Simulation summary

At the DFT-r2SCAN level, the Mn_Ga defect in gallium nitride (GaN) shows a shortest Mn–N separation, defect charge +2 of 1.81 Å, an off-center distance of the Mn dopant, charge state +2 of 0.02 Å, a shortest Mn–N separation, defect charge +1 of 1.88 Å, an off-center distance of the Mn dopant, charge state +1 of 0.03 Å, a shortest Mn–N separation, defect charge 0 of 1.95 Å and an off-center distance of the Mn dopant, charge state 0 of 0.02 Å.